Simulation summary

Ca2Pt2Cd in Immm, r2SCAN structure, axes a < b < c by LAK => ballistic conductance per area (across the (001) plane) 0.361 ×10¹⁵ S/m², ballistic conductance per area (across the (100) plane) 0.564 ×10¹⁵ S/m², ballistic conductance per area (across the (010) plane) 0.537 ×10¹⁵ S/m², ballistic conductance per area (across the (110) plane) 0.569 ×10¹⁵ S/m², ballistic conductance per area (across the (101) plane) 0.560 ×10¹⁵ S/m², ballistic conductance per area (across the (011) plane) 0.500 ×10¹⁵ S/m²
hexagonal close-packed Pb by r2SCAN with spin–orbit coupling (remark: not checked against measurements; the lattice has imaginary phonons at 295 K in one or more functionals) => ballistic conductance per area (across the (0001) plane) 0.774 ×10¹⁵ S/m², ballistic conductance per area (across the (10-10) plane) 0.790 ×10¹⁵ S/m², ballistic conductance per area (across the (11-20) plane) 0.766 ×10¹⁵ S/m², ballistic conductance per area (across the (10-11) plane) 0.831 ×10¹⁵ S/m², ballistic conductance per area (mean over all planes) 0.814 ×10¹⁵ S/m²
TaIrSi in #62, structure optimized with r2SCAN, axes chosen so that c > a > b by PBEsol => ballistic conductance per area (across the (001) plane) 0.139 ×10¹⁵ S/m², ballistic conductance per area (across the (100) plane) 0.159 ×10¹⁵ S/m², ballistic conductance per area (across the (010) plane) 0.200 ×10¹⁵ S/m², ballistic conductance per area (across the (110) plane) 0.187 ×10¹⁵ S/m², ballistic conductance per area (across the (101) plane) 0.152 ×10¹⁵ S/m², ballistic conductance per area (across the (011) plane) 0.192 ×10¹⁵ S/m²
YNiSi3 in Cmmm, r2SCAN structure, axes a < c < b by r2SCAN with spin–orbit coupling => ballistic conductance per area (across the (111) plane) 0.419 ×10¹⁵ S/m²
Lu$_5$Au$_2$Te$_2$ in #64, r²SCAN geometry, b < c < a setting by r2SCAN with spin–orbit coupling (remark: without dispersion, so weakly bound layers or chains may lie too far apart) => ballistic conductance per area (across the (001) plane) 0.193 ×10¹⁵ S/m², ballistic conductance per area (across the (100) plane) 0.108 ×10¹⁵ S/m², ballistic conductance per area (across the (010) plane) 0.156 ×10¹⁵ S/m², ballistic conductance per area (across the (110) plane) 0.150 ×10¹⁵ S/m², ballistic conductance per area (across the (101) plane) 0.181 ×10¹⁵ S/m², ballistic conductance per area (across the (011) plane) 0.174 ×10¹⁵ S/m²
Ba$_2$Cu$_3$P$_4$ in #72, at the r2SCAN equilibrium geometry, lattice constants ordered c < a < b by r2SCAN with spin–orbit coupling => ballistic conductance per area (across the (001) plane) 0.251 ×10¹⁵ S/m², ballistic conductance per area (across the (100) plane) 0.275 ×10¹⁵ S/m², ballistic conductance per area (across the (010) plane) 0.216 ×10¹⁵ S/m², ballistic conductance per area (across the (110) plane) 0.266 ×10¹⁵ S/m², ballistic conductance per area (across the (101) plane) 0.276 ×10¹⁵ S/m², ballistic conductance per area (across the (011) plane) 0.238 ×10¹⁵ S/m²
Ca$_2$Ag$_7$ in #63, structure optimized with r2SCAN, axes chosen so that c > a > b by PBEsol => ballistic conductance per area (across the (111) plane) 0.430 ×10¹⁵ S/m²
ScOs$_3$B$_4$ in #63, r2SCAN cell and atomic positions, with b > c > a by LAK => ballistic conductance per area (across the (001) plane) 0.318 ×10¹⁵ S/m², ballistic conductance per area (across the (100) plane) 0.288 ×10¹⁵ S/m², ballistic conductance per area (across the (010) plane) 0.0611 ×10¹⁵ S/m², ballistic conductance per area (across the (110) plane) 0.280 ×10¹⁵ S/m², ballistic conductance per area (across the (101) plane) 0.296 ×10¹⁵ S/m², ballistic conductance per area (across the (011) plane) 0.253 ×10¹⁵ S/m²
VIr$_3$ in #221, structure optimized with r2SCAN by LAK => ballistic conductance per area (across the (001) plane) 0.688 ×10¹⁵ S/m², ballistic conductance per area (across the (110) plane) 0.665 ×10¹⁵ S/m², ballistic conductance per area (across the (111) plane) 0.680 ×10¹⁵ S/m²
FeB-type TiSi in Pnma by r2SCAN (remark: not checked against measurements) => ballistic conductance per area (across the (111) plane) 0.243 ×10¹⁵ S/m², ballistic conductance per area (mean over all planes) 0.240 ×10¹⁵ S/m²
Y$_3$GaC in #221, structure optimized with r2SCAN by r2SCAN with spin–orbit coupling (remark: its Fermi surface is small, so slight doping could change this greatly) => ballistic conductance per area (across the (001) plane) 0.0259 ×10¹⁵ S/m², ballistic conductance per area (across the (110) plane) 0.0238 ×10¹⁵ S/m², ballistic conductance per area (across the (111) plane) 0.0241 ×10¹⁵ S/m²
LuCoGe2 in Cmcm, r2SCAN structure, axes a < c < b by LAK => ballistic conductance per area (across the (111) plane) 0.671 ×10¹⁵ S/m²
YMo$_6$Se$_8$ in #148, structure optimized with r2SCAN by LAK => ballistic conductance per area (across the (0001) plane) 0.226 ×10¹⁵ S/m², ballistic conductance per area (across the (10-10) plane) 0.0894 ×10¹⁵ S/m², ballistic conductance per area (across the (11-20) plane) 0.0903 ×10¹⁵ S/m², ballistic conductance per area (across the (10-11) plane) 0.146 ×10¹⁵ S/m²
MAX-phase V$_2$GaC by RPBE (remark: not checked against measurements) => ballistic conductance per area (across the (0001) plane) 0.448 ×10¹⁵ S/m², ballistic conductance per area (across the (10-10) plane) 0.664 ×10¹⁵ S/m², ballistic conductance per area (across the (11-20) plane) 0.667 ×10¹⁵ S/m², ballistic conductance per area (across the (10-11) plane) 0.663 ×10¹⁵ S/m², ballistic conductance per area (mean over all planes) 0.615 ×10¹⁵ S/m²
Cu3Au-type TiPt$_3$, structure optimized with r2SCAN by HSE06 => ballistic conductance per area (across the (001) plane) 0.143 ×10¹⁵ S/m², ballistic conductance per area (across the (110) plane) 0.151 ×10¹⁵ S/m², ballistic conductance per area (across the (111) plane) 0.152 ×10¹⁵ S/m²
La$_3$Sn$_7$ in #65, r2SCAN cell and atomic positions, with b > c > a by r2SCAN => ballistic conductance per area (across the (111) plane) 0.323 ×10¹⁵ S/m²